[RPBE ΔSCF on r2SCAN+rVV10 geometries] bare W(110) slab, surface W atom (bonded to 10 W, and to C and O of the adsorbate; 0.1 Å above the adsorbate-free surface's top heavy atom; one of 2 alike) beside the adsorbed product of the step CoCp(CO)2 → Co(C5H5)(CO)* + CO*, coverage 0.88 per nm² (remark: its lab check passed, but had no case like this; the product may have lower forms): core-level W 4f7/2 binding energy (from the Fermi level, calibrated to one measured line) = 31.38 eV, core-level W 4f7/2 binding-energy shift (relative to the substrate's own line) = -0.02 eV